Calculations on a free-standing HfO2 slab (parent phase: tetragonal P42/nmc, orientation: (112), cation layers: 8) (planes indexed in a 3.6 Å × 3.6 Å × 5.2 Å cell, peroxide-type O adatom coverage of 3 per 36 Å² cell on each face) with r²SCAN+rVV10 (remark: not checked against measurements; only metastable; rough) yield a triplet–singlet energy difference (positive when the singlet is lower) of 3.4 eV.